DFT results

## Mo7RuN8 [P3m1]
r2SCAN meta-GGA results
lattice constant a: 5.730 Å
lattice constant c: 5.645 Å

## NiTaSi [Pnma], (100) face, 6.2 Å thick layer
HSE06 hybrid DFT results
work function: 4.82 eV